Computed values

1. ThAs2 (P2_1/m, #11): r²SCAN magnetic moment per atom 0.00 μB per atom
2. LiMgSbO4 (I-42d, #122): r²SCAN magnetic moment per atom 0.00 μB per atom
3. WCS (P6_3mc, #186): HSE magnetic moment per atom 0.00 μB per atom
4. Yb6Nb13C18 (R-3): LDA magnetic moment per atom 0.00 μB per atom
5. BaFe8Sc15S32 (R-3m): r²SCAN (remark: the magnetic order is undecided) magnetic moment per atom 0.00 μB per atom
6. GaVO4 (P3_121, #152): r2SCAN+U magnetic moment per atom 0.00 μB per atom
7. Rb2CuNbTe4 (Fddd): r2SCAN+rVV10 magnetic moment per atom 0.00 μB per atom
8. GaAl2N3 (Cmc21): r²SCAN magnetic moment per atom 0.00 μB per atom
9. Hg3(BF4)2S2 (I-4, #82): HSE06+D3 magnetic moment per atom 0.00 μB per atom
10. elpasolite Cs2NaScBr6 (Fm-3m): r2SCAN+rVV10 magnetic moment per atom 0.00 μB per atom
11. Zn2Mn3O8 (P4_332, #212): HSE (remark: the magnetic order is undecided) magnetic moment per atom 0.00 μB per atom
12. BaHfV2O8 (C2/m, #12): r²SCAN magnetic moment per atom 0.00 μB per atom